Computed values

Hf$_{5}$Nb$_{2}$C$_{6}$O$_{2}$ (R-3m, #166) by r²SCAN → density 10.82 g/cm³, energy above competing phases 73 meV/atom, cohesive energy 7.85 eV/atom, states at Fermi level 0.19 per eV per atom
ScAl$_{2}$AsTe$_{3}$ (P3m1, #156) by r²SCAN+rVV10 → density 4.62 g/cm³, energy above competing phases 20 meV/atom, cohesive energy 4.04 eV/atom
Ti33Ge2Si13 (F222) by r²SCAN → density 4.61 g/cm³, energy above competing phases 40 meV/atom, cohesive energy 5.27 eV/atom, states at Fermi level 0.57 per eV per atom
La$_{2}$CoZnB (P4/nmm, #129) by r²SCAN+rVV10 → density 6.84 g/cm³, energy above competing phases 16 meV/atom, cohesive energy 4.63 eV/atom, states at Fermi level 0.61 per eV per atom
CsHfZrTi4GaSi9Te2 (Pmm2) by r²SCAN+rVV10 → density 5.71 g/cm³, energy above competing phases 54 meV/atom, cohesive energy 5.14 eV/atom, states at Fermi level 0.19 per eV per atom
Er$_{2}$Rh$_{9}$B$_{6}$ (P6/mmm, #191) by r²SCAN → density 9.69 g/cm³, energy above competing phases -12 meV/atom, states at Fermi level 0.17 per eV per atom
B2 rubidium fluoride by r²SCAN+rVV10 → density 4.64 g/cm³, energy above competing phases 30 meV/atom, cohesive energy 3.74 eV/atom [experiment: RbF (NaCl structure, Fm-3m): cohesive energy 3.54 eV per atom; RbF (rock salt, Fm-3m): density 3.843 g/cm³ (300 K, X-ray density)]
Ba$_{3}$(O$_{2}$)$_{7}$ (Cmmm, #65) by GGA-PBEsol → density 4.30 g/cm³, energy above competing phases 27 meV/atom, states at Fermi level 0.19 per eV per atom
sodium tellurate (Pbcn, #60) by r²SCAN → density 4.34 g/cm³, energy above competing phases -22 meV/atom, cohesive energy 3.81 eV/atom [experiment: density 4.28 g/cm³ (orthorhombic, measured density)]
BiGeTe$_{3}$ (Cmc2$_{1}$, #36) by r²SCAN+rVV10 → density 6.42 g/cm³, energy above competing phases -28 meV/atom, cohesive energy 2.99 eV/atom
RaLaTi$_{2}$O$_{6}$ (Pm-3m, #221) by r²SCAN+rVV10 → density 7.33 g/cm³, cohesive energy 6.79 eV/atom, states at Fermi level 0.281 per eV per atom
K$_{2}$BiSbTe$_{4}$ (R-3m, #166) by r²SCAN+rVV10 → density 5.34 g/cm³, energy above competing phases 1 meV/atom, cohesive energy 2.82 eV/atom
Y$_{5}$Cu$_{4}$Bi$_{3}$ (P-3m1, #164) by r²SCAN → density 7.40 g/cm³, energy above competing phases 61 meV/atom, cohesive energy 4.22 eV/atom, states at Fermi level 0.54 per eV per atom
Hf3Bi2 (I4/mmm) by optB86b-vdW → density 13.07 g/cm³, energy above competing phases 78 meV/atom, states at Fermi level 0.62 per eV per atom
ThPa$_{2}$C$_{2}$O$_{3}$ (R3m, #160) by r²SCAN → density 10.64 g/cm³, cohesive energy 7.73 eV/atom
Mg$_{2}$InTaO$_{6}$ (R3, #146) by r²SCAN → density 6.53 g/cm³, energy above competing phases 21 meV/atom, cohesive energy 5.85 eV/atom